Si36O75H6 model of amorphous SiO2 with a 1:6 OH-to-Si ratio, one CH4 molecule, at the minimum-energy site of one simulation cell, centre 3.14 Å from the closest atom of the guest-free glass, closest contact H···O = 2.69 Å by PBE0-D3(BJ) on r²SCAN+rVV10 geometries (remark: not checked against measurements; the glass is a bond-switching model) -> dissolution energy (referenced to the free gas, negative if favorable) -0.32 eV
Ir(111) + 11.8 Cl/nm² (adsorbed on the bare surface), reaction HCl(g) → Cl(surface) + 1/2 H2(g), lateral cell area of 0.76 nm² by r²SCAN+rVV10 (remark: this method missed its lab check; a rebuilt layer, which a real surface needn't reach) -> average ΔE of reaction over the coverage range from zero to the present coverage -0.54 eV
gas-phase reaction Si(CH3)3(N(CH3)2) + Si(OH)(OSiH3)3 → Si(OH)(CH3)3 + Si(OSiH3)3(N(CH3)2), second reactant: a molecular model of a lone silanol; surface modeled: silica by PW6B95-D3(BJ)//ωB97X-D3(BJ) (remark: not checked against measurements; part of the path wasn't followed, so the barrier may be higher) -> Δ‡H at 298 K (singlet PES, referenced to separated reactants) 59.3 kJ/mol
otherwise H-passivated Si(001)-(2×1) surface, band of the wag of GeH2 bonded to two Si (mixed with the twist of GeH2 bonded to two Si; one mode per cell) at the reacting site before the step Cl* + H* → HCl(g) (with both atoms from the first of two neighbouring top atoms that aren't dimerised (SiH-Cl and GeH-H); each site atom also has an outer H), lateral cell size 2.4 nm² by rev-vdW-DF2 -> harmonic wavenumber 559 cm^-1
a-InGaZnO (In:Ga:Zn = 1:3:2), O atom (bonded to 1 In, 1 Ga and 2 Zn; 3.34 Å from the defect) at an O vacancy (charge 0; the missing O was bonded to 1 In, 1 Ga and 1 Zn; nearest metals Ga at 1.4 Å, Zn at 1.6 Å, In at 2.4 Å, Ga at 3.1 Å and In at 3.4 Å) by r2SCAN meta-GGA (remark: not checked against measurements; a learned potential made the glass; with the core hole its sign may differ) -> initial-state O 1s binding energy relative to the average for oxygen in the defect-free film -0.01 eV, initial-state oxygen 1s core-electron binding energy minus that of the same atom without the defect -0.08 eV
Ga(NEt2)3 adsorbed on hydroxylated α-Al2O3(0001), with 15.3 bridging OH per nm², non-dissociative adsorption, θ = 0.73 nm⁻² by RPBE-D3//r²SCAN+rVV10 (remark: not checked against measurements; counts from the monomer, though the vapour can be largely dimers; a bond of the surface opens) -> adsorption energy (negative if bound) -1.29 eV
a-InGaZnO (In:Ga:Zn = 5:1:6), Zn atom (bonded to 5 O at 1.95 to 2.13 Å), defect-free, melt-quenched sample 1 by r²SCAN with semicore states (remark: such values missed their lab check; a learned potential made the glass) -> zinc-67 quadrupolar coupling C_Q 14.3 MHz
gaseous [MoI4]2 by PBE0-D3(BJ) (remark: a ground state's spin is unsure) -> total dipole moment 0.34 D, E(HOMO) -6.94 eV, calculated E_gap (HOMO-LUMO) 2.68 eV, zero point energy 16.4 kJ/mol, entropy at 298 K and standard pressure 685 J/(mol K), ω of the strongest IR band (harmonic) 218 cm^-1
bare W(110), reaction AlMe2(OiPr) → AlMe(OiPr)* + Me* (AlMe2(OiPr) = isopropoxodimethylaluminium) at a full inhibitor layer of acetylacetone (enol) (bound by Hacac → C5H7O2* + ½ H2; 2.7 per nm²), 1.48 nm² cell, gas at 10 Pa by transition-state theory on r²SCAN+rVV10 (remark: not checked against measurements; from a constrained structure, not a true saddle; with estimated vibrations) -> log₁₀ of the Arrhenius prefactor for the surface reaction starting from the adsorbed state, in s⁻¹, at 250 °C 10.7, log10 of the first-order rate constant for reaction of the adsorbed species, in s⁻¹, at 250 °C 2.7
Al2O3 on (0001)-oriented Al0.25Ga0.75N, O atom (bonded to 3 Al at 1.80 to 1.89 Å; 2.6 Å from the defect's centre; 1.2 Å into the amorphous Al2O3 from the interface at the N face (000-1) of Al0.25Ga0.75N) at an O vacancy (charge +2; 2.9 Å into the amorphous Al2O3 from the interface at the N face (000-1) of Al0.25Ga0.75N) in a stack by r²SCAN ΔSCF on HSE06 geometries (remark: atoms' shifts narrowly missed their lab check; one small model of the interface; the glass has partly ordered; includes a wider rearrangement of the stack; atoms move off their sites) -> oxygen 1s binding energy minus its average over the interior of the amorphous Al2O3 lacking the defect 1.60 eV
hydrogen-terminated Si(001)-2×1 surface, reaction GeCl2(g) + H* → GeHCl2* (insertion in a surface bond) at a surface Ge atom next to Si, periodic cell with a 2.36 nm² cross section by HSE06-D3(BJ)//r²SCAN+rVV10 (remark: not checked against measurements) -> adsorption energy prior to reaction (negative values indicate binding) -0.78 eV, relative energy of the product (non-interacting reactants taken as zero) -1.28 eV
Mo (110), bare, reaction Ru(tmm)(CO)3 → Ru(tmm)(CO)3* (between the inhibitors; Ru(tmm)(CO)3 = tricarbonyl(trimethylenemethane)ruthenium) at a full inhibitor layer of ethanol (bound by EtOH → C2H5O* + ½ H2; 5.9 per nm²), less one molecule per cell,, lateral cell area: 1.54 nm² by rev-vdW-DF2//r²SCAN+rVV10 (remark: not checked against measurements; a lower path may exist; the inhibitors move aside, over an unknown barrier; the reference layer relaxed to a lower form; the top may be a constrained point on the way into the layer) -> ΔE‡ relative to the separated reactants 1.19 eV, transition-state energy relative to the adsorbed state 1.28 eV